Computed values

When tBuCOOH adsorbed on amorphous SiO2 with 4.1 Si-CH3 per nm² (coverage 0.69 per nm², intact) is calculated with HSE06-D3//r2SCAN+rVV10 (remark: not checked against measurements; one small patch, and a learned potential made the glass; at best metastable, as a reacted form is lower in r2SCAN+rVV10), the energy of adsorption, negative when adsorption is favorable is -0.62 eV.